Li₂CrO₂ in Immm; r²SCAN+U; electron DOS mass mde 6.6 m_e; NC (300 K) 4.2e+20 per cm³; energy separation to the next conduction band of the same spin 1.20 eV; valence-band hole effective mass 3.9 m_e; mdh* 5.4 m_e; effective density of states in the valence band at 300 K 3.1e+20 per cm³
FrTi₂Cl₇ in P2₁/m; r²SCAN+U+rVV10; electron DOS mass mde 13 m_e; NC (300 K) 1.1e+21 per cm³; energy separation to the next conduction band of the same spin 0.10 eV; mdh* 26 m_e; effective density of states in the valence band at 300 K 3.4e+21 per cm³; ΔE to next VB (same spin) 0.01 eV
RbK₂BiSe₃ in P2₁3; r²SCAN+rVV10; electron DOS mass mde 10 m_e; NC (300 K) 8.4e+20 per cm³; energy separation to the next conduction band 0.00 eV; valence-band hole effective mass 7.6 m_e; mdh* 13 m_e; effective density of states in the valence band at 300 K 1.1e+21 per cm³
ScIn₂CrS₆ in R3; r2SCAN; electron DOS mass mde 2.3 m_e; NC (300 K) 8.9e+19 per cm³; energy separation to the next conduction band of the same spin 0.08 eV; valence-band hole effective mass 2.5 m_e; mdh* 4.7 m_e; effective density of states in the valence band at 300 K 2.6e+20 per cm³
trizinc divanadate (Zn₃V₂O₈) in C2/c; r2SCAN; electron DOS mass mde 4.1 m_e; NC (300 K) 2.1e+20 per cm³; energy separation to the next conduction band 0.03 eV; valence-band hole effective mass 4.6 m_e; mdh* 4.8 m_e; effective density of states in the valence band at 300 K 2.6e+20 per cm³
C₁₀H₈FeN₄O₂ in P-1; r²SCAN+rVV10; electron DOS mass mde 7.5 m_e; NC (300 K) 5.1e+20 per cm³; energy separation to the next conduction band 0.01 eV; valence-band hole effective mass 40 m_e; mdh* 18 m_e; effective density of states in the valence band at 300 K 1.9e+21 per cm³
KSrPrBr₆ in P-31c; r²SCAN+rVV10; electron DOS mass mde 6.7 m_e; NC (300 K) 4.4e+20 per cm³; energy separation to the next conduction band 0.00 eV; valence-band hole effective mass 2.8 m_e; mdh* 4.0 m_e; effective density of states in the valence band at 300 K 2e+20 per cm³
CuF in I41/amd; r2SCAN; electron DOS mass mde 1.7 m_e; NC (300 K) 5.6e+19 per cm³; energy separation to the next conduction band 0.30 eV; valence-band hole effective mass 3.9 m_e; mdh* 5.5 m_e; effective density of states in the valence band at 300 K 3.2e+20 per cm³
C₁₂H₁₇FN₂O₃ in P-1; r²SCAN+rVV10; electron DOS mass mde 4.4 m_e; NC (300 K) 2.4e+20 per cm³; energy separation to the next conduction band 0.43 eV; valence-band hole effective mass 8.1 m_e; mdh* 6.8 m_e; effective density of states in the valence band at 300 K 4.5e+20 per cm³
Cs₂ReO₂F₄ in C2/m; r2SCAN; electron DOS mass mde 15 m_e; NC (300 K) 1.4e+21 per cm³; energy separation to the next conduction band of the same spin 0.80 eV; E_CBM(opposite spin) − E_CBM 0.53 eV; valence-band hole effective mass 27 m_e; mdh* 19 m_e
MgTiRhIn in F-43m; r2SCAN; electron DOS mass mde 2.7 m_e; NC (300 K) 1.1e+20 per cm³; energy separation to the next conduction band 0.52 eV; valence-band hole effective mass 1.2 m_e; mdh* 6.7 m_e; effective density of states in the valence band at 300 K 4.4e+20 per cm³
C₁₉H₁₅N₃O₃ in P-1; r²SCAN+rVV10; electron DOS mass mde 5.7 m_e; NC (300 K) 3.4e+20 per cm³; energy separation to the next conduction band 0.03 eV; valence-band hole effective mass 17 m_e; mdh* 10 m_e; effective density of states in the valence band at 300 K 7.9e+20 per cm³
Ra₂ThO₄ in Pbam; r2SCAN; electron DOS mass mde 0.50 m_e; NC (300 K) 9e+18 per cm³; energy separation to the next conduction band 0.68 eV; valence-band hole effective mass 4.7 m_e; mdh* 9.6 m_e; effective density of states in the valence band at 300 K 7.5e+20 per cm³
RbPH in P1; r²SCAN+rVV10; electron DOS mass mde 0.84 m_e; NC (300 K) 1.9e+19 per cm³; energy separation to the next conduction band 0.91 eV; valence-band hole effective mass 2.6 m_e; mdh* 2.9 m_e; effective density of states in the valence band at 300 K 1.3e+20 per cm³
C9H8Cl2O in P21/c; r²SCAN+rVV10; electron DOS mass mde 2.5 m_e; NC (300 K) 1e+20 per cm³; energy separation to the next conduction band 0.00 eV; valence-band hole effective mass 3.5 m_e; mdh* 3.1 m_e; effective density of states in the valence band at 300 K 1.4e+20 per cm³
CaGa₂Te₄ in I422; r²SCAN+rVV10; electron DOS mass mde 0.20 m_e; NC (300 K) 2.3e+18 per cm³; energy separation to the next conduction band 2.30 eV; valence-band hole effective mass 0.38 m_e; mdh* 0.73 m_e; effective density of states in the valence band at 300 K 1.5e+19 per cm³
K₃Sm₂SbTe₆ in C2/m; r²SCAN+rVV10; electron DOS mass mde 3.1 m_e; NC (300 K) 1.3e+20 per cm³; energy separation to the next conduction band 0.07 eV; valence-band hole effective mass 1.4 m_e; mdh* 5.0 m_e; effective density of states in the valence band at 300 K 2.8e+20 per cm³
LaCr₂CmO₆ in Pmc2₁; r²SCAN+U; electron DOS mass mde 3.9 m_e; NC (300 K) 1.9e+20 per cm³; energy separation to the next conduction band of the same spin 0.00 eV; valence-band hole effective mass 5.1 m_e; mdh* 7.0 m_e; effective density of states in the valence band at 300 K 4.7e+20 per cm³
BaLuAgSe₃ in Cmcm; r²SCAN+rVV10; electron DOS mass mde 0.69 m_e; NC (300 K) 1.4e+19 per cm³; energy separation to the next conduction band 0.36 eV; valence-band hole effective mass 0.63 m_e; mdh* 0.69 m_e; effective density of states in the valence band at 300 K 1.4e+19 per cm³
Sr₃ZnRu₂O₉ in P-3m1; r2SCAN; electron DOS mass mde 7.4 m_e; NC (300 K) 5.1e+20 per cm³; energy separation to the next conduction band of the same spin 0.14 eV; valence-band hole effective mass 3.4 m_e; mdh* 11 m_e; effective density of states in the valence band at 300 K 9.5e+20 per cm³
RbCeAlS₄ in P2₁/m; r²SCAN+rVV10; electron DOS mass mde 24 m_e; NC (300 K) 3e+21 per cm³; energy separation to the next conduction band 0.00 eV; valence-band hole effective mass 0.67 m_e; mdh* 1.4 m_e; effective density of states in the valence band at 300 K 4.2e+19 per cm³
C₃₂H₄₀N₂O₄ in P1; r²SCAN+rVV10; electron DOS mass mde 17 m_e; NC (300 K) 1.8e+21 per cm³; energy separation to the next conduction band 0.54 eV; valence-band hole effective mass 30 m_e; mdh* 13 m_e; effective density of states in the valence band at 300 K 1.1e+21 per cm³
CsAsP₂O₈ in R-3; r2SCAN; electron DOS mass mde 1.4 m_e; NC (300 K) 4.1e+19 per cm³; energy separation to the next conduction band 2.95 eV; valence-band hole effective mass 3.6 m_e; mdh* 6.2 m_e; effective density of states in the valence band at 300 K 3.9e+20 per cm³
Fr2RuF6 in P-3m1; r2SCAN; electron DOS mass mde 16 m_e; NC (300 K) 1.6e+21 per cm³; energy separation to the next conduction band of the same spin 0.03 eV; valence-band hole effective mass 50 m_e; mdh* 18 m_e; effective density of states in the valence band at 300 K 1.8e+21 per cm³